- tetragonal Y-Ir compound Y5Ir3 in P4/ncc, no. 130: DFT-r2SCAN modulus of rigidity 30 GPa, E-modulus 81 GPa
- rhombohedral trinickel boride in R-3c, no. 167: DFT-r2SCAN modulus of rigidity 56 GPa, E-modulus 154 GPa
- PdF2-type NiF2 in Pa-3: r2SCAN+U modulus of rigidity 62 GPa, E-modulus 162 GPa [observed: NiF2 (rutile, P42/mnm): shear modulus = 45.9 GPa (300 K, Hill average from single-crystal elastic constants, ultrasonic pulse)]
- hexagonal scandium beryllium boride ScBeB in P6_3/mmc, no. 194: DFT-PBEsol modulus of rigidity 112 GPa, E-modulus 265 GPa
- orthorhombic zinc beryllium sulfide ZnBe2S3 in Imm2, no. 44: DFT-r2SCAN modulus of rigidity 56 GPa, E-modulus 138 GPa
- trigonal Hf3Te2Se4 in P31m, no. 157: r2SCAN+rVV10 modulus of rigidity 23 GPa, E-modulus 55 GPa
- orthorhombic calcium gallium aluminum oxide Ca2GaAlO5 in Ima2, no. 46: DFT-r2SCAN modulus of rigidity 76 GPa, E-modulus 196 GPa
- monoclinic bismuth telluride BiTe2 in C2/m, no. 12: r2SCAN+rVV10 modulus of rigidity 13 GPa, E-modulus 33 GPa
- Bi4Ta6Nb12O13 in P4/mmm: DFT-r2SCAN modulus of rigidity 81 GPa, E-modulus 207 GPa
- cubic spinel In5CuS8: DFT-r2SCAN modulus of rigidity 29 GPa, E-modulus 77 GPa
- orthorhombic Zn2AsN3 in Cmc2_1, no. 36: r2SCAN+rVV10 modulus of rigidity 88 GPa, E-modulus 226 GPa
- MoO3 in Ama2: r2SCAN+U modulus of rigidity 40 GPa, E-modulus 92 GPa